reaction Ni(acac)2* + H* → Ni(acac)* + Hacac* on Si-terminated NiSi2(111), Hacac: acetylacetone (enol), acac: acetylacetonate; optB88-vdW//rev-vdW-DF2 (remark: this method puts whole depositions too far uphill); ΔE of reaction with adsorbates at infinite separation -1.36 eV
the reaction Ta(CH3O)2* + H* → Ta(CH3O)* + CH3OH* on N-terminated ε-TaN(10-11); r2SCAN+rVV10//rev-vdW-DF2 (remark: this method puts whole depositions too far uphill); ΔE of reaction with adsorbates at infinite separation 1.88 eV
otherwise clean Si(001)-2×1, strained by +3.0% in its plane, reaction BH2* → BH* + H* (decomposition of an adsorbed fragment; the group's H moves to a surface Si atom that is three or more bonds from its site, and its B atom bonds to a surface Si atom that is two bonds from its site) at the two atoms of one dimer (Si-BH2 and Si-H), 2.51 nm² cell; RPBE//r2SCAN+rVV10 (remark: not checked against measurements; a bare dimer is flat rather than buckled in some state; its electronic state is in doubt; on this stretched face a flat dimer may be lower; the surface rearranged as it relaxed); E$_{rxn}$ -0.28 eV
*RuO(C$_{6}$H$_{6}$) → *Ru(C$_{6}$H$_{6}$) + *O over Ru(10$\bar{1}$1); r2SCAN+rVV10//rev-vdW-DF2 (remark: this method puts whole depositions too far uphill); ΔE of reaction with adsorbates at infinite separation -0.27 eV
the reaction SiH2I2* → SiHI2* + H* on Si-terminated IrSi(011) (axes b < a < c); RPBE//rev-vdW-DF2 (remark: not checked against measurements); ΔE of reaction with adsorbates at infinite separation -1.57 eV
BBB(ads) → B2(ads) + B(ads) on IrAl(110) with mixed Al/Ir termination; rev-vdW-DF2 (remark: not checked against measurements); ΔE of reaction with adsorbates at infinite separation 0.25 eV
SiF$_{3}$(ads) → SiF$_{2}$(ads) + F(ads) on CoSi(100) with mixed Co/Si termination; rev-vdW-DF2 (remark: not checked against measurements); ΔE of reaction with adsorbates at infinite separation 0.52 eV
a-MoO$_{3}$ with 4.1 OH/nm² (Mo native oxide model), reaction [C4H9S]* + MoCl5 → Cl* + [C4H9S]MoCl4 at a full inhibitor layer of butanethiol (bound by BuSH + OH* → C4H9S* + H2O; 4.1 per nm²), less one molecule per cell,, 1.46 nm² surface unit cell; HSE06-D3(BJ)//r2SCAN+rVV10 (remark: not checked against measurements; one patch of a glass that a learned potential made; other bonds change too); overall reaction energy, separated reactants to separated products 0.60 eV
Al–ligand bond scission in Al(CH$_{3}$CH(CH$_{2}$)CH$_{3}$)3* giving Al(CH$_{3}$CH(CH$_{2}$)CH$_{3}$)2* + CH$_{3}$CH(CH$_{2}$)CH$_{3}$* on the Al/Sc termination of Al$_{3}$Sc(111); rev-vdW-DF2 (remark: this method puts whole depositions too far uphill); ΔE of reaction with adsorbates at infinite separation -0.43 eV
amorphous SiO$_{2}$ with 4.1 OH per 100 Å² of surface, reaction Ru(tmm)(CO)3 → Ru(tmm)(CO)2* + CO (Ru(tmm)(CO)3 = tricarbonyl(trimethylenemethane)ruthenium) at a full inhibitor layer of acetic acid (bound by AcOH + OH* → C2H3O2* + H2O; 3.4 per nm²), 1.45 nm² surface unit cell; r2SCAN+rVV10 (remark: not checked against measurements; one patch of a glass that a learned potential made; the slab has a lower form); energy of the adsorbed products relative to the separated reactants 0.91 eV; overall reaction energy, separated reactants to separated products 1.19 eV
surface reaction CH$_{3}$CHO* + O* ⟶ CH$_{3}$CO* + OH* on the Mo(110) slab; RPBE//rev-vdW-DF2 (remark: not checked against measurements); ΔE of reaction with adsorbates at infinite separation 0.59 eV
amorphous Ta2O5 with 4.7 OH per nm², reaction Ru(tmm)(CO)3 → Ru(tmm)(CO)2* + CO (Ru(tmm)(CO)3 = tricarbonyl(trimethylenemethane)ruthenium) at a full inhibitor layer of acetic acid (bound by AcOH + OH* → C2H3O2* + H2O; 3.9 per nm²), 1.27 nm² cell; rev-vdW-DF2//r2SCAN+rVV10 (remark: not checked against measurements; one patch of a glass that a learned potential made; the reference layer relaxed to a lower form; the separated products may be too high; the slab has a lower form); overall reaction energy, separated reactants to separated products 0.84 eV
W(110) with 3.5 Br per nm² on its terrace, etch step *WBr3 + *Br → WBr4(g) (the W is an adatom, and takes Br from the terrace), 1.13 nm² cell; r2SCAN+rVV10 (remark: not checked against measurements; the initial surface has a lower form); E(adsorbed product, lowest form found) − E(reactant state) 0.40 eV
bare Cu(111), reaction imidazole → C3H3N2* + H* (by C-H scission), 0.88 nm² cell; RPBE//r2SCAN+rVV10 (remark: not checked against measurements); energy of the adsorbed products relative to the separated reactants 0.47 eV
the reaction Co(acac)3* + H* → Co(acac)2* + Hacac* on Al/Co-terminated CoAl(110), Hacac: acetylacetone (enol), acac: acetylacetonate; optB88-vdW//rev-vdW-DF2 (remark: this method puts whole depositions too far uphill); ΔE of reaction with adsorbates at infinite separation -0.32 eV
*CH$_{3}$CH$_{2}$CHC → *CH$_{3}$CHCHC + *H over Co(0001); RPBE//rev-vdW-DF2 (remark: not checked against measurements); ΔE of reaction with adsorbates at infinite separation 0.36 eV